Simulation summary

Task: estimate the r²SCAN+rVV10 result for the reaction Si2H6(g) → Si2H5* + H* (dissociative adsorption) at two neighbouring atoms of a step's edge (bare Si and bare Si) on otherwise H-covered Si(001)-2×1 with unrebonded SB steps (4.73 nm² cell) (remark: this method missed its lab check on barriers; a spin crossing wasn't calculated; its electronic state is in doubt).
Answer: activation barrier (from the adsorbed state) 0.20 eV, transition-state energy (relative to the separated reactants) -0.18 eV, reverse barrier 2.28 eV and overall barrier (largest rise from any state to a later one) 0.20 eV

Q: What does r²SCAN ΔSCF on HSE06 geometries give for a Si atom (bonded to 4 O at 1.61 to 1.65 Å; 5.0 Å into the amorphous SiO2 from the interface) in a stack of atomistic model 2 of a layer of SiO2 on top of Si3N4 (remark: atoms' shifts narrowly missed their lab check; one small model of the interface; the frozen core made Si's shifts 12% too large in test molecules; includes this model's interface dipole)?
A: The core-level Si 2p binding-energy shift (relative to the mean line inside the amorphous Si3N4) is 1.90 eV.

Q: What does r²SCAN+rVV10 give for zinc blende AlN with Cr on 50% of the cation sites (stress-free, one quasi-random Al24Cr24N48 cell) (remark: an electronic state is unsure)?
A: The mean Bader charge of Al is 2.49 e, the mean Bader charge of Cr is 1.51 e and the mean Bader charge of N is -2.00 e.

Q: What does ωB97M(2) with measured sublimation enthalpies and rev-vdW-DF2's formation energy of the solid give for the reaction 2 Ru(chd)(CO)3(g) + 3/2 Si2H6(g) → Ru2Si3(s) + 2 C6H6(g) + 6 CO(g) + 13/2 H2(g) (chd: 1,3-cyclohexadiene) (remark: the same calculation in ωB97M-V missed its lab check)?
A: The reaction enthalpy at 298 K is 0.14 eV.

Task: estimate the ωB97M-V//ωB97X-D3(BJ) result for gaseous Mn(O2CH)2 (name: bis(formato)manganese) (remark: a ground state's spin is unsure).
Answer: Mn 4s share of the extra electron's orbital in the relaxed anion 60 %, O 2p share of the extra electron's orbital in the relaxed anion 9 %, share of the extra electron's orbital in the relaxed anion that lies outside the free atoms' occupied shells 27 % and root-mean-square radius of the extra electron's orbital in the relaxed anion 2.1 Å

Task: estimate the harmonic transition-state theory on optB88-vdW//rev-vdW-DF2 result for the reaction CHCHCCCH* → CHCCCH* + CH* on Si-terminated IrSi(011) (axes b < a < c) (remark: the same calculation in rev-vdW-DF2 missed its lab check on barriers).
Answer: log10 of the forward rate constant in s⁻¹ (200 °C) -6.3, log10 of the forward rate constant in s⁻¹ (300 °C) -3.0, log10 of the forward rate constant in s⁻¹ (400 °C) -0.6 and log10 of the backward rate constant in s⁻¹ (300 °C, per site at unit coverages) 10.0

Task: estimate the harmonic transition-state theory on r²SCAN+rVV10//rev-vdW-DF2 result for the reaction Sc(CH3C(CH2)CH3)Cp2* → ScCp2* + CH3C(CH2)CH3* on Al/Sc-terminated Al3Sc(111) (remark: the same calculation in rev-vdW-DF2 missed its lab check on barriers; the path may rise further; only an estimate, as no saddle converged).
Answer: log10 of the forward rate constant in s⁻¹ (200 °C) 11.8, log10 of the forward rate constant in s⁻¹ (300 °C) 11.9, log10 of the forward rate constant in s⁻¹ (400 °C) 11.9 and log10 of the backward rate constant in s⁻¹ (300 °C, per site at unit coverages) 6.3

Q: What does PBE0-D3(BJ)/SMD//B3LYP-D4 with no outer waters give for the aqueous conversion of [SiF3(OH)(H2O)] (trigonal bipyramidal, singlet) to [SiF3(OH)(H2O)2] (octahedral, singlet) (balanced by liquid water) (remark: not checked against measurements)?
A: The standard Gibbs energy change at 25 °C is 25.7 kJ/mol.